## Sc$_3$As$_2$Te in No. 194, neutral Te-on-Sc antisite defect (next to 3 As and 3 Te), supercell size: 48 atoms
DFT-PBEsol results
DOS near E$_F$ (about ±0.4 eV): 0.324 states/eV per atom